Calculated properties

A surface O atom (bonded to 2 Hf, and to C of the adsorbate; level with the adsorbate-free surface's top heavy atom) beside intact adsorbed CF3COOH on clean monoclinic HfO$_{2}$($\bar{1}$11) slab (θ = 0.76 nm⁻²) was studied in r2SCAN+rVV10 (remark: at best metastable, as a reacted form is lower; a bond of the surface opens), where its smallest bond length d(O–Hf) equals 2.15 Å, its maximum bond distance r$_{max}$(O–Hf) equals 2.19 Å and its length of the O-C bond to the adsorbed species equals 1.40 Å.